Calculations on Al₄NAs₃ in Amm2 with PBEsol yield a D(E) averaged from about 0.2 eV below to about 0.2 eV above EF of 0.136 states/eV per atom.
Calculations on C₄H₂₀Cl₆Ir₂O₆ in P1̄ (uniaxial strain ε = -3% along [100]) with r2SCAN+D3(BJ) (remark: doubtful) yield a hole effective mass (harmonic mean over directions) of 6.968 m₀.
With r2SCAN+rVV10, we obtain for Mo₃WTe₈ in Imm2 (uniaxial strain ε = -0.8% along [100]) a lattice parameter a of 3.518 Å, a lattice constant b of 28.46 Å, a unit-cell edge length c of 6.154 Å, a density of 8.045 g/cc, a mean NN distance of 2.720 Å and a shortest W–X distance (X in the first shell) of 2.722 Å.
With PBEsol, we obtain for PtSiS in Pca2₁ a volume per atom of 16.0 Å3/atom.